Simulation summary

* Y4Zr (space group I4/m): rev-vdW-DF2 heat of formation 0.08 eV/atom
* hafnium tantalum boride HfTaB<sub>4</sub> (space group Pmmm, no. 47): optB88-vdW (remark: doubtful: it includes the strain energy of another functional's geometry) heat of formation -0.84 eV/atom